{"compound": "unpassivated Si(111) surface in the 2×2 adatom–rest-atom structure", "system": "In atom (in CH3In; bonded to C, and to 2 Si of the surface) of reacted InMe3 (split into CH3In (on Si) and 2 × CH3 (on Si)), coverage 0.65 per nm²", "method": "r2SCAN on r2SCAN+rVV10 geometries", "remark": "the real surface's full reconstruction is left out; other products may be lower", "Bader effective charge of indium in the ground state [e]": 0.64, "Bader charge of In with the core hole (hole charge included) [e]": 0.71, "ΔN_Bader of the adsorbate (core-hole state minus ground state, overestimates charge transfer)": 0.78}
{"compound": "palladium silicide (Pd2Si)", "space_group": "P-62m", "system": "In at the Si position (In_Si), the lowest of the inequivalent sites", "method": "r2SCAN", "Bader charge on In [e]": 0.71, "μ(In) [Bohr magnetons]": 0, "relaxation volume [Å^3]": 9.6, "shortest indium-palladium distance [Å]": 2.59}
{"compound": "additional indium atom in the amorphous TiO2 matrix", "system": "charge +3, mean over cells' lowest sites", "method": "r2SCAN", "remark": "a learned potential made the glass", "Bader charge on the In atom [e]": 2.01, "total spin moment M_tot [Bohr magnetons]": 0.0}
{"compound": "adsorbate-free In2O3(111) in the bixbyite structure", "system": "surface In atom (bonded to 5 O, and to O of the adsorbate; 1.1 Å below the adsorbate-free surface's top heavy atom) beside intact adsorbed MoO2Cl2, coverage 0.56 per nm²", "method": "r2SCAN on r2SCAN+rVV10 geometries", "remark": "at best metastable, as a reacted form is lower", "Bader effective charge of indium in the ground state [e]": 1.94, "Bader charge of In with the core hole (hole charge included) [e]": 2.37}